Simulation summary

At the DFT (r2SCAN) level, orthorhombic Co2Y3Si7 in Amm2 shows a wavelength (dip in reflectance) of 690 nm and a reflectance (dip in reflectance) of 50 %.
At the DFT (r2SCAN) level, Zr2MoGa2 in P4/mbm shows a wavelength (dip in reflectance) of 740 nm and a reflectance (dip in reflectance) of 41 %.